Q: What does HSE06 + SOC give for AlSb/Al0.5625Ga0.4375Sb on GaSb(001)?
A: The conduction band step from AlSb to Al0.5625Ga0.4375Sb is -0.025 eV, the valence band step from Al0.5625Ga0.4375Sb to AlSb is -0.199 eV, the calculated energy gap of AlSb is 1.456 eV and the calculated energy gap of Al0.5625Ga0.4375Sb is 1.232 eV.

Q: What does a dielectric-dependent hybrid + SOC give for the interface of Ag0.5Na0.5TaO3 with NaTaO3, (001) orientation, at the in-plane lattice constant of SrTiO3 (remark: this method failed a lab check: barrier for electrons)?
A: The conduction band step from Ag0.5Na0.5TaO3 to NaTaO3 is 0.116 eV.